Computed values

- the reaction N2H4* → 2 NH2* on Mo(110) precovered with 2.3 (EtCp) per nm², 1.75 nm² cell: r²SCAN+rVV10//rev-vdW-DF2 (remark: not checked against measurements) ΔE_r (each adsorbed species calculated separately) -3.02 eV
- (2×1)-reconstructed Si(001) slab with the remaining surface sites capped by Cl atoms, reaction Si2Cl6(g) → Si2Cl5* + Cl* (dissociative adsorption) at the two atoms of one dimer (bare Si and bare Si), 2.36 nm² cell: transition-state theory on rev-vdW-DF2//r²SCAN+rVV10 (remark: r2SCAN+rVV10 missed its lab check on barriers) base-10 logarithm of the forward reaction rate constant (s⁻¹) from the adsorbed complex at 800 °C 9.8, base-10 logarithm of the forward reaction rate constant (s⁻¹) from the adsorbed complex at 1000 °C 10.2
- missing oxygen atom in amorphous In-Si-Zn oxide with In, Si and Zn in the atomic ratio 3:1:2, mean over 3 sites with 3 In around the O site, Fermi level at the conduction band minimum, against ½O2: HSE06 (remark: a learned potential made the glass; not checked against measurements) ΔE_f (charge +2) 2.98 eV
- thermal atomic layer deposition of CoSi2 from Co(CO)3(NO) followed by SiH2I2 on the mixed Co/Si-terminated CoSi2(110) surface, doses: 10 Pa for 2 s then 100 Pa for 10 s, with 5 s purges: a mean-field microkinetic model on r²SCAN+rVV10//rev-vdW-DF2 (worse than guessing on published processes) (remark: this model missed its lab check; the model has no sink for the precursor's carbon, so any that stays limits growth; some by-products' volatility is assumed; saturation is unsure, as dense layers rebuild the surface; no growth of CoSi2, with solid Si3N4 favoured; that may be false, as this functional puts deposition too far uphill) net areal density of Co atoms added per cycle at 100 °C 0.0050 atoms/nm², net areal density of Si atoms added per cycle at 100 °C 0.010 atoms/nm², net areal density of Co atoms added per cycle at 200 °C 0.00 atoms/nm², net areal density of Si atoms added per cycle at 200 °C 0.00 atoms/nm², net areal density of Co atoms added per cycle at 300 °C 0.00 atoms/nm², net areal density of Si atoms added per cycle at 300 °C 0.00 atoms/nm²
- gaseous BFCl2, name: dichlorofluoroborane: binary-encounter-Bethe (BEB) theory on G0W0 levels//ωB97X-D3(BJ) (remark: not checked against measurements) total ionisation cross section σ_ion for 200 eV electrons 7.06 Å², total ionisation cross section σ_ion for 500 eV electrons 4.22 Å², total ionisation cross section σ_ion for 1000 eV electrons 2.57 Å²
- an O vacancy with added H and OH near the interface of SiO2 on the polar faces of 4H-SiC, 0.9 Å into the amorphous SiO2 from interface 1, the Si face, (0001), of 4H-SiC against SiO2: r2SCAN (remark: one site in one model; a lower structure may be missing; the same calculation in HSE06 missed its lab check) (+2/+1) charge transition level above the VBM of 4H-SiC 0.48 eV, (+1/0) charge transition level above the VBM of 4H-SiC 1.75 eV
- W solute diffusion along the fcc-Rh Σ7 (321)/[-111] symmetric tilt GB: r2SCAN (remark: this method missed its lab check) vacancy-mediated migration barrier of substitutional W on Rh sites along [-111], as an W–vacancy pair 1.08 eV, vacancy-mediated migration barrier of substitutional W on Rh sites along [1-45], as an W–vacancy pair 1.08 eV
- fluorinated α-Al2O3 (0001) surface with an F coverage of 10.2 nm⁻², ligand transfer F* + SiBr4 → Br* + SiFBr3, which hands Br to a top Al atom (originally bonded to 2 O and 2 F), 1.37 nm² cell: r²SCAN+rVV10 (remark: the starting site has a lower form) r(Br-Al) at the TS, bond formed 2.38 angstrom, r(Si-F) at the TS, bond formed 1.84 angstrom, Si-Br separation at the saddle point (bond broken in the reaction) 2.67 angstrom, F-Al separation at the saddle point (bond broken in the reaction) 1.81 angstrom, lower bound on the imaginary frequency of the transition state 57 cm-1